## α-quartz SiO$_{2}$, (Ga$_\text{Si}$–H$_\text{i}$) defect complex, charge -1, spin 1/2, about C1 symmetry, nucleus: O with 2 Si at 1.60 Å, 2.89 Å from the atom with the most spin
HSE results
remark: this charge is never the stable one
p-orbital spin population in the atom's PAW sphere: 0.034 electrons

## α-Al2O3 (R-3c), interstitial Al, charge -2, spin 1/2, about C3 symmetry, nucleus: O with 4 Al at 1.85 to 1.94 Å, 1.89 Å from the atom with the most spin, mean of 3 alike
HSE results
remark: the state is in doubt
p-orbital spin population in the atom's PAW sphere: 0.031 electrons

## beta-Si$_{3}$N$_{4}$, Pt$_\text{Si}$ defect, charge +1, spin 1/2, about Cs symmetry, nucleus: N with 2 Si at 1.72 to 1.74 Å and 1 Pt at 1.96 Å, 1.96 Å from the atom with the most spin, mean of 2 alike
HSE results
p-orbital spin population in the atom's PAW sphere: 0.091 electrons

## ZnO, (V$_\text{O}$–V$_\text{O}$) defect complex, charge +1, spin 1/2, about C1 symmetry, nucleus: O with 4 Zn at 1.94 to 1.99 Å, 1.94 Å from the atom with the most spin, mean of 2 alike
HSE results
remark: this charge is never the stable one
p-orbital spin population in the atom's PAW sphere: 0.019 electrons

## rutile TiO2 (P42/mnm), Al on Ti's site, charge +1, spin 1, about Cs symmetry, nucleus: Ti with 6 O at 1.84 to 2.15 Å, 2.15 Å from the atom with the most spin, mean of 2 alike
HSE results
p-orbital spin population in the atom's PAW sphere: -0.003 electrons
d-orbital spin population in the atom's PAW sphere: -0.018 electrons

## orthorhombic HfO$_{2}$ (Pca2$_{1}$, orthorhombic), Si$_\text{Hf}$ defect, charge +1, spin 1/2, about C1 symmetry, nucleus: O with 1 Si at 1.78 Å and 2 Hf at 2.48 to 2.72 Å, with the most spin
HSE results
remark: the electron may be partly the host's own
p-orbital spin population in the atom's PAW sphere: 0.604 electrons

## monoclinic ordered Hf$_{0.5}$Zr$_{0.5}$O$_{2}$ (Pc, monoclinic), N$_\text{i}$ defect, polar orthorhombic phase, Hf and Zr in alternate (001) planes, charge -2, spin 1/2, about C1 symmetry, nucleus: O with 1 Zr at 2.05 Å and 2 Hf at 2.06 to 2.19 Å, 2.44 Å from the atom with the most spin
HSE results
remark: this charge is never the stable one
p-orbital spin population in the atom's PAW sphere: 0.033 electrons